{"formula": "cubic Cu", "sg": "Fm-3m", "case": "(111) cleavage with S replacing Cu atoms at the fracture plane, S areal density 18.09 nm⁻², i.e. 1 per 2D primitive cell, uncharged cell, interlayer spacing 2.06 Å at the cut", "xc": "r2SCAN+rVV10 on r2SCAN geometries", "remark": "the same calculation in r2SCAN missed its lab check", "change in the relaxed work of separation per S atom (its segregation energy from the crystal to the new surface, negative if it embrittles) [eV]": -0.79, "relative change in the relaxed work of separation (from the pure crystal's) [%]": -61.3}